Calculated properties

compound & space group & case & functional & result & experiment \\
\hline
intermetallic Nb$_3$Ga$_2$ & P4/mbm & (100) face, 3.5 Å thin film & DFT (PBE) & density of states within about 0.2 eV of the Fermi level 1.012 states/eV per atom & - \\
CoNiB2 & Amm2 & (110) surface, 6.2 Å film & DFT (PBE) & density of states within about 0.2 eV of the Fermi level 0.481 states/eV per atom & - \\
intermetallic Fe$_3$Ni$_2$ & C2/m & - & WC & density of states within about 0.2 eV of the Fermi level 0.830 states/eV per atom; spin polarisation near the Fermi level -58.29 %; largest spin moment on one atom 2.653 μB & Fe0.6Ni0.4 (alloy, Fm-3m): ordered moment 2.44 μB (polycrystal, for Fe, 298 K, disordered, neutron scattering) \\
geikielite (magnesium titanate) & R$\bar{3}$ & (11$\bar{2}$0) face, 7.6 Å thin film & DFT (PBEsol) & ionization energy 6.67 eV & - \\